We ran DFT-r2SCAN on an H-decorated As vacancy near the Al2O3 interface on the Ga-terminated GaAs(001) surface (distance into GaAs from interface 1: 1.7 Å (upper cation-terminated (001) face of GaAs, Al2O3 overlayer)) (remark: one site in one model; the passivant doesn't stay bonded at the defect; includes a wider rearrangement of the stack; its depth differs with its charge; the same calculation in HSE06 missed its lab check) and found that its (+2/0) charge transition level above the VBM of GaAs is 0.10 eV.